First-principles data

[r2SCAN+rVV10] ZrO2:Si (Pca2₁, Si on 6.25% of cation sites), lattice-matched to the polar phase's (001) plane under -3% biaxial strain, own minimum-energy orientation, cation disorder from a single Zr30Si2O64 SQS: ECN(Si) = 4.8, average first-shell bond length of Si = 1.732 Å, ECN(Zr) = 6.4, average first-shell bond length of Zr = 2.127 Å, ECN(O) = 3.0, average first-shell bond length of O = 2.079 Å
[r2SCAN on r2SCAN+rVV10 geometries] bare NiAl (110) substrate, intact adsorbed Cr(CO)6, at a coverage of 1.08/nm² (remark: at best metastable, as a reacted form is lower): post-adsorption work function φ = 4.94 eV
[RPBE//r2SCAN+rVV10] H-Si(100) surface (2×1, 1 H on each dimer atom), etch step (*Si)2(*SiH)SiF + HF(g) + H2O(g) → (*Si)(*SiH)SiF2 + *SiH + H2O(g) (HF breaking the Si-Si back bond, with H2O as the proton's relay; biaxially strained by -2%), computational cell spanning 1.14 nm² in the surface plane (remark: r2SCAN+rVV10 missed its lab check on barriers; a higher saddle may lie on the way; the saddle covers only a later part of the step; the saddle covers only part of the step): transition-state energy relative to the adsorbed products = 1.47 eV
[RPBE ΔSCF on r2SCAN+rVV10 geometries] bare TiN (100) substrate, C atom (bonded to 3 H and N; one of 6 alike) of intact adsorbed HfCp(NMe2)3, at a coverage of 0.86/nm² (remark: its lab check passed, but had no case like this; the hole is probably overscreened in this small cell): binding energy of the C 1s photoemission line (zero at the Fermi level, calibrated using one measured line) = 286.24 eV
[ωB97M-V with measured sublimation enthalpies and rev-vdW-DF2's formation energy of the solid] reaction Al(CH3CH(CH2)CH3)3(g) + RhH(PF3)4(g) → RhAl(s) + 3 CH3C(CH2)CH3(g) + 4 PF3(g) + 2 H2(g) (remark: this method missed its lab check): reaction enthalpy at 298 K = 1.44 eV
[transition-state theory on rev-vdW-DF2//r2SCAN+rVV10] amorphous Si3N4 surface with 4.3 NH2 nm⁻² and 4.3 NH nm⁻², HfCl4 adsorbed on a full inhibitor layer of 1,2-ethanedithiol (bound by ethanedithiol + NH2* → C2H5S2* + NH3; 3.4 per nm²), cell footprint 1.16 nm² (remark: not checked against measurements; one patch of a glass that a learned potential made; the reference layer relaxed to a lower form; the slab has a lower form; with estimated vibrations): Arrhenius E_des for intact molecular desorption at 250 °C = 1.00 eV, base-10 logarithm of the rate constant for desorption of the intact molecule in s⁻¹ at 150 °C = 5.5, base-10 logarithm of the rate constant for desorption of the intact molecule in s⁻¹ at 250 °C = 7.8, base-10 logarithm of the rate constant for desorption of the intact molecule in s⁻¹ at 350 °C = 9.4
[r2SCAN] low-density a-InGaZnO4 (ρ = 4.75 g/cm³), O atom (bonded to 1 In, 1 Ga and 1 Zn; to 2 In, 1 Ga and 1 Zn without the defect; 2.78 Å from the defect) at an O vacancy holding one H (charge -1; as H on metal; the missing O was bonded to 2 In and 1 Ga; nearest metals Ga at 1.7 Å, In at 1.9 Å, Ga at 3.3 Å, Zn at 3.6 Å and In at 3.7 Å) (remark: not checked against measurements; a learned potential made the glass; it may ionize in a larger cell; metals trap two of the electrons, and in HSE06 such forms are almost never as stable as charge +1; without the cell's charged background, about 0.2 eV higher per unit of positive charge; with the core hole its sign may differ): O 1s BE shift (initial state only) vs. mean O BE of the defect-free film = -0.47 eV, initial-state O 1s core-level shift (CLS) from the same atom's binding energy in the pristine structure = -0.59 eV
[harmonic transition-state theory on RPBE//rev-vdW-DF2] CH3CHC(ads) → CH2CHC(ads) + H(ads) on the Ru(10-11) surface: base-10 logarithm of the forward reaction rate constant in s⁻¹ at 200 °C = 9.3, base-10 logarithm of the forward reaction rate constant in s⁻¹ at 300 °C = 9.8, base-10 logarithm of the forward reaction rate constant in s⁻¹ at 400 °C = 10.2, log10 of the reverse rate coefficient in s⁻¹ per surface site at 300 °C, for unit coverages of the reacting species = 7.9
[r2SCAN on r2SCAN+rVV10 geometries] NH2-functionalized α-cristobalite SiO2(101) (4.9 groups/nm²), Cl atom (in Cl3Hf; bonded to Hf; one of 3 alike) of the adsorbed product of the step N-H* + HfCl4 → N-HfCl3* + HCl, at a coverage of 0.61/nm² (remark: one of several forms of this termination; the surface is metastable, as it has a lower form; the product may have lower forms): Cl Bader charge (ground state) = -0.67 e, final-state Bader charge of Cl, including the core-hole charge = 0.07 e, Bader electron gain ΔN of the adsorbate in response to core ionization (overestimates the transferred charge) = 0.19, initial-state ΔBE(Cl 2p3/2) range across like atoms (max − min) = 0.23 eV
[HSE06 on r2SCAN+rVV10 geometries] Hf0.5Zr0.5O2:Sc (Pca2₁, 6.25% cation-site substitution, 1.56% of O sites vacant for charge balance), biaxially strained (+1%) (001) film, single Hf15Zr15Sc2O63 SQS, coherent polarization reversal through the tetragonal structure (remark: not checked against measurements): barrier height for polarization switching = 48.6 meV per formula unit
[r2SCAN] polar orthorhombic (Pca21) ZrO2 with Gd on 6.25% of the cation sites and Nb on 6.25% of the cation sites, 0 GPa, one Zr28Gd2Nb2O64 quasirandom supercell, lowest of the unconstrained ferroelectric switching paths found, 32 formula units (remark: not checked against measurements): barrier height for polarization switching = 23.6 meV per formula unit
[PBE0-D3(BJ)//ωB97X-D3(BJ)] the gas-phase dissociative electron attachment e⁻ + AlBr3(OMe2) → AlBr2(OMe2) + Br⁻ (remark: not checked against measurements): 0 K thermochemical limit for the reaction = 1.18 eV
[r2SCAN] polar Pca21 ZrO2 containing 6.25 Y atoms per 100 cation sites and 1.56 compensating vacancies per 100 O sites (dopants successively filling adjacent cation sheets normal to [001]), unstressed, Zr30Y2O63 simulation cell, uniform polarization switching through a tetragonal intermediate structure (remark: the same calculation in r2SCAN+rVV10 missed its lab check; real films switch at far lower fields): intrinsic coercive field for forward switching, from the steepest slope of the energy path = 5.1 MV/cm, Ec (intrinsic, max. path slope, backward) = 5.1 MV/cm
[LAK] amorphous SiO2 MIM capacitor with (0001)-oriented Ru electrodes, 1.1 added O atoms per nm² and one Ru replaced by Si, electrode plane in contact with the oxide, interface 1, first shell of 1 O + 9 Ru, defect coverage 10.5×10¹³ cm⁻² (remark: one site in one model; only its sign was checked against measurements): shift in electron barrier height (positive if the EWF increases) = 0.21 eV
[LDA on r2SCAN+rVV10 geometries] w-Al0.67Sc0.33N(0001) capacitor (Al(111) electrodes, shorted, V = 0), 8 cation planes thick, ordered alloy with zigzag chains of the rarer cation, fcc Al strained to fit the film, abrupt single-domain model, with 1/3 O added for each outermost cation at its top interface, polarized toward the top interface (remark: not checked against measurements; an electrode reconstructed; an electrode reconstructed in the reference capacitor): top-interface CBO shift from the stoichiometric-interface value = -0.31 eV
[RPBE//rev-vdW-DF2] AlCpI adsorbed on Al-terminated Al3Ta(110) (remark: the same calculation in rev-vdW-DF2 missed its lab check): formation energy taking Al(s), CH4(g), HI(g) and H2(g) as the reference states = 5.02 eV